At the r2SCAN meta-GGA level, Ga3AlN3Sb (space group Pmm2, #25) shows a theoretical band gap E_g of 0.0 eV.
According to GGA-PBE, TiCoSi (space group Pnma) (-3% uniaxial strain along [010]) has a theoretical band gap E_g of 0.0 eV.
According to GGA-PBEsol, Au2NaClBr2 (space group P3m1, #156) (pressure: 0.5 GPa) has a theoretical band gap E_g of 0.0 eV.
According to GLLB-SC, Tl9Sb2AsS9 (space group P3m1, #156) (+2% biaxial strain parallel to (11-20)) has a theoretical band gap E_g of 2.9 eV.
At the GLLB-SC level, a sheet of WSSe (-0.5% biaxial strain in its plane) shows a theoretical band gap E_g of 2.4 eV.
According to PBE0, GeSi2O6 (space group C2, #5) (+0.8% [001] uniaxial strain) has a theoretical band gap E_g of 7.2 eV.
At the HSEsol level, a sheet of CuO (on the lattice of SnO) shows a theoretical band gap E_g of 0.0 eV.
According to r2SCAN meta-GGA, a sheet of ZrSSe has a theoretical band gap E_g of 1.1 eV.
According to HSEsol, rutile GeO2 (space group P42/mnm, #136) has a theoretical band gap E_g of 3.8 eV. Experimentally, it has a band gap of 4.68 eV (rutile).
According to GLLB-SC, a nanosheet of WMoSe3Te has a theoretical band gap E_g of 1.9 eV.
At the DFT-LDA level, PbSn2O3 (space group P4/nmm) (-0.75% uniaxial strain along [001]) shows a theoretical band gap E_g of 0.4 eV.
At the HSE06 hybrid DFT level, Cd2SSe (space group P-4m2) (P-4m2 order with 67% unlike pairs) shows a theoretical band gap E_g of 1.8 eV.